When NbRuS4 (P-6m2) is calculated with LDA, the calculated bandgap energy is 0.00 eV.
When ZnHgSe2 (R3m) (-1% biaxial strain in the (0001) plane) is calculated with SCAN (remark: doubtful: so small a gap may close between the k-points), the calculated bandgap energy is 0.07 eV.